First-principles data

We ran SG4 on Ca2Zr2N5 in P4/mmm, tetragonal and found that its density of states within about 0.2 eV of the Fermi level is 0.512 states/eV per atom.

When Ti6CrSb2 in Amm2, orthorhombic is calculated with PBEsol, the density of states within about 0.2 eV of the Fermi level is 1.101 states/eV per atom.